First-principles data

r²SCAN predicts that Ti2BiSb3 in Fmm2 has an a of 5.837 Å, a b-axis length of 9.643 Å, a c of 9.526 Å, a D$_{calc}$ of 8.300 g/cc, a mean distance to the closest neighbouring atom of 2.929 Å and a distance from bismuth to the closest atom in its first coordination shell of 2.941 Å.